First-principles data

crystal	symmetry	theory	result
Ni2PtGe (nickel platinum germanide)	I4/mcm	r2SCAN	electrons per atom (filled shells, Ni 3d) 8.9; band centre from the Fermi level (filled shells, Ni 3d) -1.79 eV; electrons per atom (filled shells, Pt 5d) 9.0; band centre from the Fermi level (filled shells, Pt 5d) -4.08 eV; electrons per atom (filled shells, Ge 4s) 1.5; band centre from the Fermi level (filled shells, Ge 4s) -9.80 eV
La6GeAs3S2	C2/m	r²SCAN+rVV10	electrons per atom (filled shells, La 5d) 1.9; electrons per atom (filled shells, La 4f) 0.2; band centre from the Fermi level (filled shells, La 4f) -2.00 eV; electrons per atom (filled shells, Ge 4s) 1.4; band centre from the Fermi level (filled shells, Ge 4s) -7.40 eV; electrons per atom (filled shells, Ge 4p) 3.0